Computed values

DFT-r2SCAN gives MgGaAlO<sub>4</sub> [P4<sub>1</sub>22] a dE_g/dP of 46.7 meV/GPa, a computed ∂E<sub>g</sub>/∂(ln V) of -9.57 eV, a computed derivative of the smallest direct gap with respect to ln V of -9.75 eV and a bulk modulus B of 205 GPa.
DFT-r2SCAN predicts that Gd<sub>5</sub>Pd<sub>2</sub>O<sub>12</sub> [C2/m] has a saturation magnetization of 1.53 T and a spin polarization ratio at the Fermi level of 98 %.
DFT-r2SCAN predicts that MgPtSn<sub>2</sub> [Cmcm] has a DOS at the Fermi level (SOC included) of 0.30 per eV per atom.
DFT-r2SCAN predicts that Zr<sub>2</sub>Cu<sub>2</sub>Ag [P4/mbm] has a density of states at the Fermi level of 0.94 per eV per atom.
DFT-r2SCAN gives Zr<sub>3</sub>CoAl<sub>3</sub>Si<sub>2</sub> [P-62m] a site-resolved magnetic moment (Zr) of 0.08 μB and a site-resolved magnetic moment (Co) of 0.95 μB.
DFT-r2SCAN predicts that LaYRu<sub>2</sub>Ga<sub>2</sub> [P-3m1] has a Ru 4d orbital occupancy per atom of 7.5, an occupied Ru 4d band center relative to the Fermi level of -1.74 eV, a Ga 4s orbital occupancy per atom of 1.2, an occupied Ga 4s band center relative to the Fermi level of -6.73 eV, a Ga 4p orbital occupancy per atom of 2.0 and an occupied Ga 4p band center relative to the Fermi level of -2.54 eV.
DFT-r2SCAN predicts that La<sub>3</sub>Rh<sub>4</sub>Ga<sub>2</sub>Si<sub>2</sub> [Immm] has a total magnetic moment per atom of 0.03 μB/atom.
DFT-r2SCAN gives MgPtTaO<sub>6</sub> [P4<sub>2</sub>nm] a DOS at the Fermi level (SOC included) of 0.47 per eV per atom and a cohesive energy with SOC of 5.55 eV atom⁻¹.
r2SCAN+U gives Mg30MnFeO32 [Pmmm] a site-resolved magnetic moment (Mn) of 4.19 μB and a site-resolved magnetic moment (Fe) of -3.44 μB.
DFT-r2SCAN gives Ba<sub>3</sub>Rh<sub>7</sub>In<sub>2</sub> [R-3m] a plasma frequency ω<sub>p</sub> of 2.44 eV, a r.m.s. Fermi speed of 3.76 ×10⁵ m/s, a λ × ρ<sub>0</sub> of 32.5 ×10⁻¹⁶ Ω m², a lowest plasma frequency ω<sub>p</sub> of 1.95 eV, a ħω_p (max) of 2.66 eV and a resistivity × MFP along the best axis of 28.0 ×10⁻¹⁶ Ω m².
DFT-r2SCAN predicts that La<sub>2</sub>Pt<sub>4</sub>Ge<sub>3</sub>Bi [P-4m2] has a formation energy of -0.90 eV atom⁻¹.
r2SCAN+U predicts that Ca<sub>2</sub>FeO<sub>4</sub> [Cmce] has a largest magnetic moment from the spin density integrated over an atomic sphere of 3.44 μB and an energy of the most stable non-altermagnetic spin configuration with respect to the most stable altermagnetic one of -252 meV per magnetic atom.